DFT results

At the HSE06 level, ordered Cd0.5Zn0.5Te [P-4m2] shows a calculated maximum bandgap in the neighbourhood of the Fermi energy of 1.741 eV and a calculated highest occupied to lowest unoccupied eigenvalue gap of 1.741 eV.

According to HSE06, a (10-10) slab of Ga2AlSb3 [P63mc] (7.5-Å-thick slab) has a mean nearest-neighbour (NN) spacing of 2.619 Å, a distance between the top and bottom atomic planes of the slab of 5.642 Å and a shortest interatomic distance of 2.574 Å.